r2SCAN on r2SCAN+rVV10 geometries run on Ge(100)-(2×1), with one SH and one H on each dimer, and every SH on the same side of the row, Al atom (in C2H6Al; bonded to 2 C, and to 2 S of the surface) of the adsorbed product of the step S-H* + AlMe3 → S-AlMe2* + CH4, coverage 0.78 per nm² (remark: the product may have lower forms) finished: atoms-in-molecules (AIM) charge on Al in the ground state = 2.26 e, final-state Bader charge of Al, including the core-hole charge = 2.18 e, adsorbate Bader electron gain in the core-hole state (overstates charge transfer) = 0.55
rev-vdW-DF2 run on HN(CH₃)₂ adsorbed on the Al-terminated NiAl(100) surface finished: adsorption-induced change in zero-point energy = 0.07 eV, net Bader charge of the adsorbate = -0.16 e, ΔΦ_ads at an area of 1.0 nm² per adsorbate = -0.91 eV, highest unscaled harmonic adsorbate frequency ω_max = 3206 cm⁻¹
HSE06 hybrid DFT run on 4H-SiC, pair made of an Al dopant on a Si site and a B dopant on a C site, lowest-energy configuration for each charge state (remark: not checked against measurements) finished: (0/−1) CTL above the VBM = 1.01 eV, pressure coefficient of the energy separation from the VBM up to the (0/-1) level = 1 meV/GPa, ∂(E_CBM − ε(0/-1))/∂P = 1 meV/GPa
harmonic transition-state theory on optB88-vdW//rev-vdW-DF2 run on the reaction CO* → C* + O* on Si-terminated NbSi2(10-12) precovered with 11.7 O per nm², 1.53 nm² cell (remark: the same calculation in rev-vdW-DF2 missed its lab check on clean surfaces' barriers; the surface itself rearranges; the layer rearranges into a higher form than its reference, and a lower one may exist; the layer has a lower arrangement that the search missed; may include a further rebuilding of the surface) finished: log10(k1/s⁻¹), forward step, T = 200 °C = 8.8, log10(k1/s⁻¹), forward step, T = 300 °C = 9.3, log10(k1/s⁻¹), forward step, T = 400 °C = 9.7